First-principles data

Calculations on Rh2Ag2Cu10TaAl (Fmm2) with r2SCAN-L (remark: doubtful: it includes the strain energy of another functional's geometry) yield an E_mix (ref. RhAgCu5Al and RhAgCu5Ta, both Pmm2) of 15.51 meV/atom.
Calculations on neutral B in an interstitial position (B_{i}) in La2GaSb4 (P-4m2) (28 atoms per supercell) with r2SCAN yield a largest host-atom relaxation distance of 0.388 Å.